Computed values

- near-interface Ga dangling bond (N3 backbonds) + OH, SiO2 on polar GaN, 0.7 Å into the GaN from interface 1, the Ga face, (0001), of GaN against SiO2: HISS (remark: one site in one model; the site was built around H, so may be tight; a lower structure may be missing; the passivant also bonds to other atoms; its depth differs with its charge; not checked against measurements) binding energy (positive if bound) relative to a free OH radical (Fermi level at the VBM of GaN) 1.18 eV, binding energy (positive if bound) relative to a free OH radical (Fermi level at mid-gap of GaN) 3.21 eV
- amorphous Ga2O3, O atom (bonded to 3 Ga; 3.14 Å from the defect) at interstitial H (charge -1; as a hydroxyl; nearest metals Ga at 2.4 Å, Ga at 2.4 Å, Ga at 2.5 Å, Ga at 3.0 Å and Ga at 3.2 Å): LAK on r2SCAN geometries (remark: such values missed their lab check; a learned potential made the glass; metals trap two of the electrons) quadrupole coupling C_Q of ¹⁷O 4.86 MHz
- reaction Ir(CH2CHCHCH2)(Cp)* → Ir(CH2CHCHCH2)* + (Cp)* on Ir(111) precovered with 5.6 CO per nm², 1.61 nm² cell: RPBE//rev-vdW-DF2 (remark: any barrier to entering the layer is left out; the saddle is mainly another motion than the bond's breaking) energy of the transition state relative to the gas-phase reactant 2.38 eV
- clean Al(110) + 8.9 F/nm², recoil ejection of AlF from the surface, kick along the outward normal to the group AlF as a whole with ligands that it shared with its neighbours, which has 7 Al-Al and 1 F-Al bonds to the surface and whose Al lies 4.31 Å below the highest atom, 0.90 nm² cell at 0 K: PBEsol on r2SCAN geometries (remark: the same calculation in r2SCAN missed its lab check on differences between elements' cohesive energies) frozen-atom removal energy (to take neutral AlF far away with every atom frozen) 4.34 eV
- near-interface O dangling bond back-bonded to two Hf for amorphous HfO2 on monolayer MoS2, 1.2 Å into the amorphous HfO2 from interface 2: TASK (remark: one site in one model; shallow levels aren't counted; the defect moves or rebonds away from this site) stable charge with the Fermi level at the VBM of monolayer MoS2 1 e, stable charge with the Fermi level at the CBM of monolayer MoS2 -1 e
- Rh(hfac)(CO) + CH3OH → RhH(CH3O)(hfac)(CO) (gas phase, oxidative addition), hfac: hexafluoroacetylacetonate: ωB97X-D3(BJ) O-H distance (broken bond, in the product) 2.63 Å, O-H Mayer bond order (broken bond, in the product) 0.03, Rh-O distance (new bond in the product) 1.93 Å, Rh-O Mayer bond order (new bond in the product) 0.86, Rh-H distance (new bond in the product) 1.50 Å, Rh-H Mayer bond order (new bond in the product) 0.96
- alpha-Al2O3 (R-3c), F on O's site next to interstitial H, net spin 0 μB at charge +2 and 1 μB at charge +1, in a metastable form at charge +2: HSE06 (remark: one charge is never the lowest (negative U); the pair isn't bound at some charges; one vibration describes it poorly; such values missed their lab check) Huang Rhys factor (charge +2, from the geometry of charge +1) 34, effective phonon energy (charge +2, along the +2/+1 configuration coordinate) 137 meV, effective phonon energy (charge +1, along the +2/+1 configuration coordinate) 70 meV, emission width at 0 K (hole capture at charge +1) 0.70 eV
- O(2×2)/Ru(0001) surface with hcp-site O at 1/4 ML coverage, Si atom (in Cl3Si; bonded to 3 Cl, and to 2 Ru of the surface) of the adsorbed product of the step Si2Cl6 → SiCl3* + SiCl3* (SiCl3 = trichlorosilyl), coverage 0.99 per nm²: PBEsol ΔSCF on r2SCAN+rVV10 geometries (remark: its lab check passed, but had no case like this; the product may have lower forms) core-level Si 2p3/2 binding energy (from the Fermi level, calibrated to one measured line) 101.58 eV
- F-terminated Si(100)-(2×1) (one F per dimer atom), F atom (in F4S, which has no bond to the surface; bonded to S; F-S 1.55 Å; one of 2 alike) of reacted SF6 (split into F4S (with no bond to the surface) and 2 × F (on Si)), coverage 0.85 per nm²: HSE06 ΔSCF on r2SCAN+rVV10 geometries (remark: its lab check passed, but had no case like this; other products may be lower; less sure, as electrons probably drifted into a level that the hole pulls down) core-level F 1s binding energy (from the vacuum level of the adsorbate-free surface, calibrated to one measured line) 694.33 eV
- clean wurtzite ZnO(10-10), ordered monolayer of the carboxylic acid C3H6O2 (R-COOH → RCOO* + H*, R = ethyl, H* on a surface anion), 3.98 molecules per nm², 2 per cell: r2SCAN+rVV10 on rev-vdW-DF2 geometries (remark: this kind of calculation missed its lab check; such changes were mostly too negative) change in work function on coating (the step in the vacuum level, with no band bending) -0.58 eV
- quartz (SiO2) (No. 154), substitutional zirconium on the silicon site next to substitutional gallium on the silicon site, charge 0, spin 1/2, about C1 symmetry, nucleus: Si with 4 O at 1.60 to 1.62 Å, 4.18 Å from the atom with the most spin: r2SCAN on HSE06 geometries (remark: HSE06, which gave the structure, may spread the hole too far) net spin on the atom (in its Voronoi cell) 0.000 electrons
- 4H-SiC, substitutional nitrogen on the carbon site next to substitutional magnesium on the silicon site, 4H polytype, charge 0, spin 1/2, on the hexagonal site of C and the quasi-cubic site of Si, about C1 symmetry, nucleus: Si with 4 C at 1.85 to 1.89 Å, 1.85 Å from the atom with the most spin: HSE06 (remark: the isotropic part lacks core polarization) isotropic ²⁹Si hyperfine coupling a 29.4 MHz, axial ²⁹Si hyperfine coupling b (A∥ = a + 2b) 0.44 MHz
- SiO2 film on the Si(001) substrate, Si atom (bonded to 1 O at 1.63 Å, 1 F at 1.77 Å and 2 Si at 2.32 Å; bonded to the added F; 1.1 Å into the Si from the interface) at a regular Si-Si bond with added F (charge +1; 0.2 Å into the amorphous SiO2 from the interface) in a stack: HSE06 (remark: one small model of the interface) intrinsic-atomic-orbital (IAO) charge of Si (ground state) 0.98 e
- fourth transition state in the aqueous cleavage of the Ge-O bond of Ge(OH)3-OSiH3 (a cluster model of SiGe's oxide) by acid hydrolysis with H3O⁺, 4 further explicit waters, etchant at 1 mol/L, associative path; at this point: Ge-O breaks: ωB97M-V/SMD//B3LYP-D4 Ge-O Wiberg bond order (bond to the leaving group) 0.17, intrinsic atomic orbital charge on the central Ge 1.76 e, intrinsic atomic orbital charge on the leaving O -0.88 e
- F⁻-mediated splitting of SiF3-NHCH3 (SiCN model cluster) at its Si–N bond under aqueous conditions, 3 further explicit waters, etchant at 1 mol/L, associative path: PBE0-D3(BJ)/SMD//B3LYP-D4 (remark: this method missed its lab check) Gibbs energy of the reactant complex relative to the separated reactants (25 °C) 25.4 kJ/mol, Gibbs energy of the first intermediate relative to the separated reactants (adduct, 25 °C) -22.3 kJ/mol, Gibbs energy of the second intermediate relative to the separated reactants (adduct, 25 °C) 18.9 kJ/mol, Gibbs energy of the third intermediate relative to the separated reactants (adduct, 25 °C) -68.4 kJ/mol, Gibbs energy of the fourth transition state relative to the separated reactants (Si-N breaks, 25 °C) -24.9 kJ/mol, Gibbs energy of the product complex relative to the separated reactants (25 °C) -64.0 kJ/mol
- PF3 adsorbed on the (110) facet of tetragonal-phase MoSi2 terminated by molybdenum and silicon: detailed balance with unit sticking on r2SCAN+rVV10//rev-vdW-DF2 (remark: the same calculation in rev-vdW-DF2 missed its lab check on binding energies) log10 of the desorption rate constant in s⁻¹ (200 °C) -3.9, log10 of the desorption rate constant in s⁻¹ (300 °C) -0.4, log10 of the desorption rate constant in s⁻¹ (400 °C) 2.1
- ordered Mg0.125Zn0.875Se (No. 216), interstitial manganese, an ordered alloy: HSE06 distance from the Mn atom to its nearest neighbour, Se (charge +2) 2.49 Å, distance from the Mn atom to its nearest neighbour, Se (charge +1) 2.43 Å
- monoclinic HfO2(-111) hydroxylated to 2.3 bridged and 2.3 terminal OH groups/nm², Zr atom (in C7H11NZr; bonded to N and 5 C, and to 4 O of the surface) of the adsorbed product of the step O-H* + O-Zr(C5H5)(NMe2)2* → (O)2Zr(C5H5)(NMe2)* + HNMe2 (earlier: ZrCp(NMe2)3 binds at O-H and loses NMe2 as HNMe2), coverage 0.76 per nm²: PBEsol ΔSCF on r2SCAN+rVV10 geometries (remark: not checked against measurements; the product may have lower forms; less sure for a transition metal in a compound) core-level Zr 3d5/2 binding-energy shift (relative to Zr bonded to 3 N and 5 C in gaseous ZrCp(NMe2)3) 0.47 eV
- clean C54-TiSi2(001), C atom (bonded to 3 H and Zn, and to Ti of the surface; one of 2 alike) of intact adsorbed ZnMe2, coverage 0.64 per nm²: RPBE ΔSCF on r2SCAN+rVV10 geometries (remark: not checked against measurements; the thin slab distorts; the surface is metastable, as it has a lower form) core-level C 1s binding-energy shift (relative to C bonded to 3 H and Zn in gaseous ZnMe2, after adding the adsorbate-free surface's work function) -1.92 eV
- hydrogen-terminated (100) surface of Si0.5Ge0.5 (2×1 reconstruction, one H per dimer atom), reaction Si-H* + AlCl3 → Si-AlCl2* + HCl (ligand exchange on a hydrogen-ended surface), 1.22 nm² cell: transition-state theory on ωB97M-V//r2SCAN+rVV10 (remark: not checked against measurements; one random arrangement of the alloy; the products lie above the transition state) log10 of the rate constant of crossing the barrier in s⁻¹ (from the adsorbed state, 300 °C) -1.5, log10 of the rate constant of crossing the barrier in s⁻¹ (from the adsorbed state, 400 °C) 0.7
- amorphous In-Ga-Zn oxide (In:Ga:Zn = 10:1:1), O atom (bonded to 3 In and 1 Zn at 2.03 to 2.28 Å), defect-free, quenched sample 5: LAK on r2SCAN geometries (remark: such values missed their lab check; a learned potential made the glass) quadrupole coupling C_Q of ¹⁷O -2.89 MHz
- HF2⁻ attack on a SiH2(OH)-SnH3 cluster representing SiGeSn with Si–Sn bond rupture in aqueous medium, 3 further explicit waters, etchant at 1 mol/L, an alternative to the lowest path found, direct path with no adduct: ωB97M-V/SMD//B3LYP-D4 (remark: this method missed its lab check) Gibbs energy barrier at 25 °C (largest rise from the reactants or any minimum reached first) 57.5 kJ/mol
- chlorine-on-oxygen substitutional defect in amorphous indium-gallium-zinc oxide (In:Ga:Zn molar ratio of 1:3:2), at an O site originally bonded to Ga at 1.89 Å, Zn at 1.99 Å, Zn at 1.99 Å, Zn at 2.00 Å: HSE06 (remark: a learned potential made the glass; not checked against measurements; one site in one model; may include the glass's own relaxation; includes a lasting rearrangement of the glass) Fermi level, counted upwards from the conduction band minimum, at which the ion takes two electrons and parts into a neutral O vacancy and a distant ion (charge +1) 0.38 eV
- bare GaN(10-10), surface Ga atom (bonded to 3 N, and to C of the adsorbate; 0.1 Å above the adsorbate-free surface's top heavy atom; one of 2 alike) beside reacted AlEt3 (split into C2H5Al (on Ga and N) and 2 × C2H5 (on Ga)), coverage 1.01 per nm²: PBEsol ΔSCF on r2SCAN+rVV10 geometries (remark: its lab check passed, but had no case like this; its calibration, in a metal, may not carry over; other products may be lower) core-level Ga 2p3/2 binding energy (from the vacuum level of the adsorbate-free surface, calibrated to one measured line) 1121.46 eV
- ZB AlN containing 25% beryllium and 25% tin (cation basis), stress-free, one quasi-random Al24Be12Sn12N48 cell: r2SCAN+rVV10 mean Bader charge of Al 2.49 e, mean Bader charge of Sn 1.98 e, mean Bader charge of Be 1.73 e, mean Bader charge of N -2.17 e
- a-Ga-Zn-O (cation ratio Ga:Zn = 1:2), Zn atom (bonded to 4 O; 3.24 Å from the defect) at interstitial H (charge -1; as H on metal; nearest metals Zn at 1.6 Å, Zn at 2.0 Å, Zn at 2.7 Å, Zn at 2.9 Å and Zn at 3.0 Å): LAK on r2SCAN geometries (remark: such values missed their lab check; a learned potential made the glass; usually not the lowest form at this charge; includes a lasting rearrangement of the glass) quadrupole coupling C_Q of ⁶⁷Zn 37.5 MHz
- the reaction Ni(CH2CHCH2)2(g) → Ni(s) + 4/3 CH3CHCH2(g) + C2H2(g): ωB97M-V with measured sublimation enthalpies (remark: this method missed its lab check) reaction enthalpy at 298 K 0.05 eV
- interstitial oxygen close to the interface of o-Hf0.5Zr0.5O2(100) with amorphous SiO2, 0.4 Å into the orthorhombic Hf0.5Zr0.5O2 from interface 2, bonded to 1 Hf + 1 Si + 1 Zr at charge +2, bonded to 1 Hf + 1 Si + 1 Zr at charge -2: HSE06 (remark: one site in one model; the defect moves or rebonds away from this site) net spin moment (charge state 0) 0.00 μB, length of the O atom's shortest bond, to Si (charge state 0) 1.674 Å, intrinsic atomic orbital (IAO) charge of the O atom (charge state 0) -0.84 e
- diamond-cubic Ge (Fd-3m), Sb on Ge's site next to a vacancy of Ge, at the measured lattice, charge 0, spin 1/2, about Cs symmetry, nucleus: Ge with 4 Ge at 2.45 to 2.49 Å, 5.98 Å from the atom with the most spin, mean of 2 alike: r2SCAN on HSE06 geometries (remark: the isotropic part lacks core polarization) isotropic ⁷³Ge hyperfine coupling a -14.0 MHz, axial ⁷³Ge hyperfine coupling b (A∥ = a + 2b) -1.01 MHz
- CO2 on Si-terminated NiSi2(111) with 7.8 preadsorbed CO per nm², 1.15 nm² cell: rev-vdW-DF2 (remark: the surface itself rearranges; the layer rearranges into a lower form than its reference; the layer has a lower arrangement that the search missed; the layer is metastable) shortest bond from adsorbate C to surface Si 1.96 Å, shortest bond from adsorbate O to surface Si 1.72 Å, longest O-C bond length within the adsorbate 1.39 Å
- monoclinic ZrO2 (No. 14), substitutional rhodium on the zirconium site, charge +1, spin 1, about C1 symmetry, nucleus: Zr with 7 O at 2.03 to 2.32 Å, 3.45 Å from the atom with the most spin: PBEsol on HSE06 geometries (remark: hardly checked against measurements for such a metal; the isotropic part lacks core polarization) axial ⁹¹Zr hyperfine coupling b (A∥ = a + 2b) -1.00 MHz
- IrCl(CO)3 adsorbed on Al/Ir-terminated IrAl(110) precovered with 3.9 C2H5 per nm², 1.02 nm² cell: r2SCAN+rVV10//rev-vdW-DF2 (remark: the same calculation in rev-vdW-DF2 missed its lab check on clean surfaces) adsorption energy (negative if bound) -3.47 eV